DFT results

- cleavage of the Si-N bond in Si(NHSiH3)3-NH2 (Si3N4 cluster model) by aqueous HF in the presence of HCl, associative mechanism, 3 additional explicit waters, preformed etchant complex at 1 mol/L: LC-ωPBE-D3(BJ)/SMD//B3LYP-D4 (remark: this method missed its lab check; the change with temperature is unreliable; ωB97M-V's Si-N barriers are far below those from measured etch rates) log10(k_Eyring/s⁻¹) per bond at 80 °C with 1 mol/L pre-associated etchant 6.7
- HF attack on a GeHF2-SiH3 cluster representing SiGe with Ge–Si bond rupture in aqueous medium, direct reaction in 1 M etchant without forming an adduct, 3 extra explicit solvent waters: PBE0-D3(BJ)/SMD//B3LYP-D4 (remark: this method missed its lab check; the change with temperature is unreliable; ωB97M-V's barriers for Ge and SiGe are far above those from measured etch rates) log10 k (Eyring, per bond, k in s⁻¹, 80 °C, 1 M etchant) -15.3